Calculated properties

According to PET-OMat-S+D3(BJ) (machine-learned potential), CaMg₃F₈ (Immm, #71) has a ΔE_mix vs. P42/mnm MgF₂ and P42/mnm CaF₂ of 29.67 meV per atom.